DFT results

a-SiO$_2$ with an OH site density of 4.1 sites/nm², reaction [C5H9O2]* + HfCp(NMe2)3 → NMe2* + [C5H9O2]Hf(C5H5)(NMe2)2 (HfCp(NMe2)3 = (cyclopentadienyl)tris(dimethylamido)hafnium) at a full inhibitor layer of pivalic acid (bound by tBuCOOH + OH* → C5H9O2* + H2O; 2.8 per nm²), less one molecule per cell,, 1.45 nm² periodic slab, gas held at 10 Pa; transition-state theory on rev-vdW-DF2//r²SCAN+rVV10 (remark: not checked against measurements; from a constrained structure, not a true saddle; one patch of a glass that a learned potential made; the slab has a lower form; with estimated vibrations); base-10 logarithm of the per-site net rate in s⁻¹ at 150 °C, assuming no competing reactions -19.0; base-10 logarithm of the per-site net rate in s⁻¹ at 250 °C, assuming no competing reactions -16.3; base-10 logarithm of the per-site net rate in s⁻¹ at 350 °C, assuming no competing reactions -14.4